r²SCAN run on Zr5Al2C3 (R-3m), (10-11)-oriented surface finished: surface energy γ = 2.01 J m-2
r²SCAN run on V5C2 (C2/m), (001)-oriented surface finished: surface energy γ = 3.03 J m-2
r²SCAN run on BiTiRuO6 (P312), (10-11)-oriented surface finished: surface energy γ = 0.78 J m-2
r²SCAN run on Ba4Ta2O9 (P321), (10-10)-oriented surface finished: surface energy γ = 1.00 J m-2
r²SCAN run on Zr3In (P6_3/mmc), (10-10)-oriented surface finished: surface energy γ = 1.63 J m-2
r2SCAN+rVV10 run on Si2BP (I-42d), (213)-oriented surface (remark: may be polar) finished: surface energy γ = 2.02 J m-2
PBEsol run on Ta4W (I4/m), (310)-oriented surface finished: surface energy γ = 2.82 J m-2
r²SCAN run on Li3Ni7P4 (C2/m), (40-1)-oriented surface, spin-unpolarized finished: surface energy γ = 1.35 J m-2
r²SCAN run on LuMnGe2 (Cmmm), (010)-oriented surface finished: surface energy γ = 1.48 J m-2
r²SCAN run on MnCo3Ga4 (P4/mmm), (110)-oriented surface finished: surface energy γ = 1.44 J m-2
r2SCAN+rVV10 run on SmSnBi (Cmcm), (150)-oriented surface finished: surface energy γ = 0.93 J m-2
r²SCAN run on K2MgO2 (Ibam), (231)-oriented surface finished: surface energy γ = 0.60 J m-2